Calculated properties

We ran r²SCAN, with a whole hole on intermetallic HfNbFe3Rh (space group R3m) (element: Fe, hole: whole) and found that its σ_abs at the first Fe K-edge XAS peak (FCH) is 0.0331 Mb.